First-principles data

| crystal | symmetry | case | theory | result |
|---|---|---|---|---|
| cubic Mg₆O₈Sn | Fm3̄m | - | DFT (PBEsol) | isotropic shear modulus μ (Hill approximation) 94.88 GPa; E_Hill 230.1 GPa; C11 229.2 GPa; C12 85.62 GPa; C44 114.3 GPa |
| monoclinic Au₅Cr | C2/m | +2% uniaxial strain along [001] | DFT (PBEsol) | lattice constant a 4.977 angstrom; cell length b 8.482 angstrom; unit-cell edge length c 5.061 angstrom; density ρ 17.20 g/cc; mean distance to the closest neighbouring atom 2.809 angstrom; minimum first-shell coordination distance d_min of Au 2.776 angstrom |